Task: estimate the r2SCAN+rVV10 result for ThAsS [P4/nmm, No. 129].
Answer: shear modulus 55 GPa and Young's modulus 142 GPa